DFT results

Q: What does transition-state theory on PBEsol with r2SCAN+rVV10's prefactor give for a single P adatom on Ir(111) (remark: the same calculation in r2SCAN+rVV10 missed its lab check on barriers)?
A: The site-to-site jump frequency per path along the easiest direction at 25 °C is 12000 s⁻¹, the site-to-site jump frequency per path along the easiest direction at 100 °C is 670000 s⁻¹, the site-to-site jump frequency per path along the easiest direction at 250 °C is 6.5e+07 s⁻¹ and the site-to-site jump frequency per path along the easiest direction at 400 °C is 8.3e+08 s⁻¹.

Q: What does DD-PBE0 on HSE06 geometries give for a vacancy of Si in Si2N2O (Cmc21) (charge -1, spin 1/2, about C1 symmetry) (remark: this charge is never the stable one)?
A: The summed spin population Σρ(N) is 0.90 electrons, the summed spin population Σρ(O) is 0.09 electrons and the summed spin population Σρ(Si) is 0.01 electrons.

Q: What does ωB97X-D3(BJ) give for gaseous Ru(CO)3(NMe3) (name: tricarbonyl(trimethylamine)ruthenium)?
A: The widest angle at ruthenium between Ru–C and Ru–N bonds is 172 °.

Task: estimate the optB88-vdW//rev-vdW-DF2 result for the reaction Mo((CH3)3CN)2(N(CH3)2)* → Mo((CH3)3CN)(N(CH3)2)* + (CH3)3CN* on Si-terminated Mo3Si(110) (remark: this method puts whole depositions too far uphill).
Answer: ΔE_rxn (species adsorbed separately) -0.58 eV

Task: estimate the ωB97X-D3(BJ) result for gaseous W(cyclo[NSiH2NHSiH2])F5.
Answer: electric dipole moment 6.26 D

Q: What does DFT (PBEsol) give for wurtzite GaN with Be on 8.33% of the cation sites and Sn on 8.33% of the cation sites (stress-free, one quasi-random Ga40Be4Sn4N48 cell) (remark: not checked against measurements)?
A: The static dielectric tensor component ε11 = ε22 at constant strain (3 ∥ c) is 10.76 and the clamped static relative permittivity along the c axis is 12.11.

Task: estimate the PBEsol (partly with r2SCAN force constants) + T-matrix and Boltzmann transport result for substitutional germanium on the aluminum site in alpha-Al2O3 (R-3c) (charge state -1, free-carrier scattering neglected, defect concentration 1 × 10²⁰ cm⁻³) (remark: the same calculation in r2SCAN missed its lab check on dopants that give free carriers).
Answer: ⟨τph-def⁻¹⟩ at 2 THz (mass difference only) 0.27 ns⁻¹, ⟨τph-def⁻¹⟩ at 3 THz (mass difference only) 1.9 ns⁻¹, ⟨τph-def⁻¹⟩ at 4 THz (mass difference only) 9.9 ns⁻¹, ⟨τph-def⁻¹⟩ at 6 THz (mass difference only) 140 ns⁻¹, ⟨τph-def⁻¹⟩ at 8 THz (mass difference only) 77 ns⁻¹ and ⟨τph-def⁻¹⟩ at 12 THz (mass difference only) 35 ns⁻¹

Q: What does ωB97M-V//ωB97X-D3(BJ) give for gaseous MoBr(CO)2 (name: bromodicarbonylmolybdenum) (remark: a ground state's spin is unsure)?
A: The doublet–quartet electronic energy gap (ED − EQ) is 0.15 eV.